Computed values

Within DFT-LDA, a neutral Ga vacancy (site 3 of 6) in Ga6AlN7 in Cm (28-atom cell) is found to have a net spin magnetisation per cell of 3 Bohr magnetons and a maximum site-projected spin moment of 0.692 Bohr magnetons.
An As substitutional on Te (As_Te) in magnesium telluride (MgTe) in Imm2 (biaxial ε_∥ = +0.5% on (110), doping level 1/16) was studied in GGA-PBEsol (remark: doubtful: the moment doesn't fit the electron count, so bands are partly filled on this k-mesh), where its net spin magnetisation per cell equals 0.506 Bohr magnetons and its maximum site-projected spin moment equals 0.094 Bohr magnetons.
Within mBEEF, Sb substituting for V (site 1 of 2) in Zn2V3O8 in C2/m (1 in 6) is found to have a net spin magnetisation per cell of 6 Bohr magnetons and a maximum site-projected spin moment of 1.839 Bohr magnetons.
A neutral H interstitial (H_i) in Rb2PdSSe in Cmc2_1 (30 atoms/cell) was studied in r²SCAN, where its net spin magnetisation per cell equals 1 Bohr magnetons and its maximum site-projected spin moment equals 0.247 Bohr magnetons.